Computed values

| formula | symmetry | system | method | remark | result |
|---|---|---|---|---|---|
| rhombohedral vanadium diselenide (VSe2) | No. 166 | - | HSE06+D3(BJ) | - | largest spin moment on one atom 1.391 μB |
| ScIrSn | F-43m | - | rev-vdW-DF2 | - | calculated band gap 0.00 eV |
| monoclinic Ba2ZnO2Br2 | No. 12 | in the unit cell of Sr2ZnO2Br2 | r2SCAN | - | mean distance to the nearest neighbour 2.361 Å; mean distance from the Ba site to its 3 nearest neighbours 2.525 Å |
| tetragonal CaRu2Al3 | No. 123 | - | LDA | - | volume 15.8 Å³ per atom |
| hexagonal Mg2RuAl | No. 194 | - | HSE06 | doubtful: it includes the strain energy of another functional's geometry | formation energy -0.25 eV per atom |
| Sc4Pd3PtBi4 | P-43m | on the lattice of Gd4Pd3PtBi4 | PBEsol+DMFT | - | largest lasting moment of a d shell in the paramagnet 0.021 μB; largest instantaneous moment of a d shell 0.695 μB |
| monoclinic H2Ba2SOI2 | No. 8 | - | vdW-DF2 | - | bulk modulus 23 GPa |
| tetragonal ScPdCu | No. 107 | - | HISS+SOC | - | calculated band gap 0.00 eV |